First-principles data

Formula & Symmetry & Theory & Computed band gap [eV] \\
\hline
CuFeO & P4/nmm & HSE06 hybrid DFT & 0.00 \\
C14H20CuN4O12Zn & P-1 & HSE06 hybrid DFT & 2.62 \\
RbPdP & C2/m & HSE06 hybrid DFT & 0.00 \\
CsTlSnCl$_{4}$ & I4mm, tetragonal & HSE06 hybrid DFT & 2.22 \\